We ran r2SCAN meta-GGA on AlPdDy [Pnma, #62] and found that its plasma frequency is 3.56 eV, its root-mean-square Fermi velocity is 4.77 ×10⁵ m/s, its electrical resistivity times electron MFP is 20.0 ×10⁻¹⁶ Ω m², its lowest Drude plasma frequency is 2.82 eV, its Drude plasma energy (maximum over directions) is 4.07 eV and its product of bulk resistivity and mean free path (ρ0λ) along the optimal axis is 16.3 ×10⁻¹⁶ Ω m².